r2SCAN+U run on hexagonal lutetium manganite (#185) (remark: the magnetic order is undecided) finished: largest site-resolved magnetic moment = 3.27 Bohr magnetons, saturation magnetization = 0.26 T, energy advantage of parallel spin alignment over the best alternative arrangement = -29 meV per magnetic atom [experiment: ordered moment 3.7 μB (hexagonal, for Mn, 4.2 K)]
DFT-r2SCAN run on monoclinic MnAl₂VS₅ (#6) finished: largest site-resolved magnetic moment = 4.24 Bohr magnetons, saturation magnetization = 0.00 T, energy advantage of parallel spin alignment over the best alternative arrangement = -149 meV per magnetic atom
r2SCAN+rVV10 run on orthorhombic AgRuO(PO₄) (#19) finished: largest site-resolved magnetic moment = 0.77 Bohr magnetons, saturation magnetization = 0.00 T, energy advantage of parallel spin alignment over the best alternative arrangement = -171 meV per magnetic atom
r2SCAN+U run on monoclinic Mg₂MnVO₄ (#10) finished: largest site-resolved magnetic moment = 4.19 Bohr magnetons, saturation magnetization = 0.00 T, energy advantage of parallel spin alignment over the best alternative arrangement = -145 meV per magnetic atom
r2SCAN+rVV10 run on rhombohedral copper(III) fluoride (#148) (remark: the magnetic order is undecided) finished: largest site-resolved magnetic moment = 1.20 Bohr magnetons, saturation magnetization = 0.49 T, energy advantage of parallel spin alignment over the best alternative arrangement = -0.1 meV per magnetic atom
r2SCAN+U run on monoclinic BaMnCrO₆ (#11) (remark: the magnetic order is undecided) finished: largest site-resolved magnetic moment = 2.63 Bohr magnetons, saturation magnetization = 0.26 T, energy advantage of parallel spin alignment over the best alternative arrangement = 0.0 meV per magnetic atom
DFT-r2SCAN run on monoclinic Ti₃Ta₃Mn₆Ge₅Si (#6) finished: largest site-resolved magnetic moment = 3.21 Bohr magnetons, saturation magnetization = 0.70 T, absolute spin polarisation at the Fermi level = 9 %, energy advantage of parallel spin alignment over the best alternative arrangement = 34 meV per magnetic atom
r2SCAN+rVV10 run on orthorhombic CoNi₂Zn₂P₂S₂ (#38) (remark: the magnetic order is undecided) finished: largest site-resolved magnetic moment = 0.32 Bohr magnetons, saturation magnetization = 0.02 T, absolute spin polarisation at the Fermi level = 10 %, energy advantage of parallel spin alignment over the best alternative arrangement = 0.0 meV per magnetic atom
DFT-r2SCAN run on tetragonal Cr₃ZnB (#99) (remark: the magnetic order is undecided) finished: largest site-resolved magnetic moment = 2.45 Bohr magnetons, saturation magnetization = 0.00 T, absolute spin polarisation at the Fermi level = 0.00 %, energy advantage of parallel spin alignment over the best alternative arrangement = -234 meV per magnetic atom
r2SCAN+U run on rhombohedral manganese metasilicate (#148) finished: largest site-resolved magnetic moment = 4.12 Bohr magnetons, saturation magnetization = 0.00 T, energy advantage of parallel spin alignment over the best alternative arrangement = -70 meV per magnetic atom
r2SCAN+rVV10 run on orthorhombic ScCr₂As₂ (#62) finished: largest site-resolved magnetic moment = 3.46 Bohr magnetons, saturation magnetization = 0.00 T, absolute spin polarisation at the Fermi level = 0.00 %, energy advantage of parallel spin alignment over the best alternative arrangement = -225 meV per magnetic atom
r2SCAN+U run on tetragonal Cr₅Nb₂W₂O₁₈ (#102) finished: largest site-resolved magnetic moment = 2.43 Bohr magnetons, saturation magnetization = 0.00 T, energy advantage of parallel spin alignment over the best alternative arrangement = -5 meV per magnetic atom
DFT-r2SCAN run on Y3Fe4Ni2Ge6 (I4/mmm) (remark: the magnetic order is undecided) finished: largest site-resolved magnetic moment = 2.78 Bohr magnetons, saturation magnetization = 0.52 T, absolute spin polarisation at the Fermi level = 27 %, energy advantage of parallel spin alignment over the best alternative arrangement = 3 meV per magnetic atom
DFT-r2SCAN run on hexagonal SrHf₂CoP₄ (#187) finished: largest site-resolved magnetic moment = 1.40 Bohr magnetons, saturation magnetization = 0.00 T, absolute spin polarisation at the Fermi level = 0.00 %, energy advantage of parallel spin alignment over the best alternative arrangement = -5 meV per magnetic atom
r2SCAN+U run on monoclinic Co₃ZrO₅ (#11) finished: largest site-resolved magnetic moment = 2.58 Bohr magnetons, saturation magnetization = 0.00 T, energy advantage of parallel spin alignment over the best alternative arrangement = -39 meV per magnetic atom
DFT-r2SCAN run on orthorhombic Y₅C₃P (#63) (remark: the magnetic order is undecided) finished: largest site-resolved magnetic moment = 0.11 Bohr magnetons, saturation magnetization = 0.07 T, absolute spin polarisation at the Fermi level = 59 %